{"formula": "PtTa2Te6", "sg": "C2/m", "case": "on the lattice of PtV2Te6", "xc": "r2SCAN meta-GGA", "near-Fermi-level density of states (DOS, window half-width ≈ 0.2 eV) [states/eV per atom]": 0.468}
{"formula": "L12 Pt3Sn", "xc": "HSE12s", "near-Fermi-level density of states (DOS, window half-width ≈ 0.2 eV) [states/eV per atom]": 0.226, "Fermi velocity averaged over the Fermi surface [10⁵ m/s]": 3.983}
{"formula": "B82 Ni2In", "xc": "DFT (PBEsol)", "near-Fermi-level density of states (DOS, window half-width ≈ 0.2 eV) [states/eV per atom]": 0.683}
{"formula": "PrRhSi", "sg": "P4/nmm", "xc": "PBEsol+SOC", "near-Fermi-level density of states (DOS, window half-width ≈ 0.2 eV) [states/eV per atom]": 2.111, "highest spin magnetic moment among all atomic sites [Bohr magnetons]": 1.942, "max. abs. orbital moment on a single atom [Bohr magnetons]": 1.494}
{"formula": "NbPtSe2Te2", "case": "sheet", "xc": "DFT (PBEsol)", "near-Fermi-level density of states (DOS, window half-width ≈ 0.2 eV) [states/eV per atom]": 0.603}
{"formula": "Ta5Cu", "sg": "P4/mmm", "xc": "BEEF-vdW", "near-Fermi-level density of states (DOS, window half-width ≈ 0.2 eV) [states/eV per atom]": 1.116}
{"formula": "NiAu2Cu5", "sg": "Pmmm", "xc": "WC", "near-Fermi-level density of states (DOS, window half-width ≈ 0.2 eV) [states/eV per atom]": 0.368}
{"formula": "Au5Ag4Sb", "sg": "P3m1", "xc": "DFT (PBEsol)", "near-Fermi-level density of states (DOS, window half-width ≈ 0.2 eV) [states/eV per atom]": 0.270}
{"formula": "La4Pt3Au", "sg": "Pmm2", "xc": "r2SCAN meta-GGA", "near-Fermi-level density of states (DOS, window half-width ≈ 0.2 eV) [states/eV per atom]": 0.754}
{"formula": "Cr3Mn", "sg": "Cmcm", "case": "on the lattice of Cr3Ru", "xc": "DFT (PBEsol)", "near-Fermi-level density of states (DOS, window half-width ≈ 0.2 eV) [states/eV per atom]": 1.332}
{"formula": "NiAgCu2", "sg": "P2/m", "case": "biaxially strained by +2% in the (100) plane, cell otherwise fixed", "xc": "HSE12s", "near-Fermi-level density of states (DOS, window half-width ≈ 0.2 eV) [states/eV per atom]": 0.278, "Fermi velocity averaged over the Fermi surface [10⁵ m/s]": 9.297}
{"formula": "LiAu2Al", "sg": "Fm-3m", "xc": "LDA (VWN)+SOC", "near-Fermi-level density of states (DOS, window half-width ≈ 0.2 eV) [states/eV per atom]": 0.256, "Fermi velocity averaged over the Fermi surface [10⁵ m/s]": 12.22}
{"formula": "Hf2NbSe6", "sg": "C2/m", "xc": "TASK", "near-Fermi-level density of states (DOS, window half-width ≈ 0.2 eV) [states/eV per atom]": 0.329}
{"formula": "Pd2Cu2Ag3", "sg": "Cm", "xc": "vdW-DF3-opt1", "near-Fermi-level density of states (DOS, window half-width ≈ 0.2 eV) [states/eV per atom]": 0.295}
{"formula": "Nb2AlN", "sg": "P63/mmc", "case": "-2.4% biaxial strain in the (10-10) plane", "xc": "r2SCAN meta-GGA", "near-Fermi-level density of states (DOS, window half-width ≈ 0.2 eV) [states/eV per atom]": 0.257, "energy difference ΔE with respect to the unstrained lattice [meV/atom]": 18.33, "avg. in-plane stress (+ = tension) [GPa]": -8.649}
{"formula": "SrAg4Zn", "sg": "P-6m2", "case": "(0001) plane strained biaxially by +1%", "xc": "r2SCAN meta-GGA", "remark": "doubtful", "near-Fermi-level density of states (DOS, window half-width ≈ 0.2 eV) [states/eV per atom]": 0.419}
{"formula": "Au2CoSn", "sg": "Fm-3m", "xc": "HSEsol", "remark": "not the ground state", "near-Fermi-level density of states (DOS, window half-width ≈ 0.2 eV) [states/eV per atom]": 0.292, "spin polarisation near the Fermi level [%]": -40.83, "highest spin magnetic moment among all atomic sites [Bohr magnetons]": 2.289}
{"formula": "FeSn8", "sg": "P-62m", "xc": "r2SCAN meta-GGA", "near-Fermi-level density of states (DOS, window half-width ≈ 0.2 eV) [states/eV per atom]": 0.630}
{"formula": "Au4Cu3Zn", "sg": "I4/mmm", "xc": "HSE06 hybrid DFT", "near-Fermi-level density of states (DOS, window half-width ≈ 0.2 eV) [states/eV per atom]": 0.247}
{"formula": "Ba5Sn", "sg": "P4/mmm", "xc": "HSEsol", "near-Fermi-level density of states (DOS, window half-width ≈ 0.2 eV) [states/eV per atom]": 0.984}
{"formula": "Cr3Si", "sg": "Pm-3n", "case": "+3% biaxial strain in the (001) plane", "xc": "r2SCAN meta-GGA", "near-Fermi-level density of states (DOS, window half-width ≈ 0.2 eV) [states/eV per atom]": 0.681, "avg. in-plane stress (+ = tension) [GPa]": 15.18}
{"formula": "VPd2", "sg": "Immm", "case": "(010) plane strained biaxially by +1%", "xc": "rev-vdW-DF2", "near-Fermi-level density of states (DOS, window half-width ≈ 0.2 eV) [states/eV per atom]": 0.851, "Fermi velocity averaged over the Fermi surface [10⁵ m/s]": 3.887}
{"formula": "KYNb2O6", "sg": "I-42m", "xc": "LAK", "near-Fermi-level density of states (DOS, window half-width ≈ 0.2 eV) [states/eV per atom]": 0.393}
{"formula": "TiMo2Si3Ge3", "sg": "C2", "case": "ε_[010] = +1.2%, uniaxial", "xc": "mBEEF", "near-Fermi-level density of states (DOS, window half-width ≈ 0.2 eV) [states/eV per atom]": 0.358}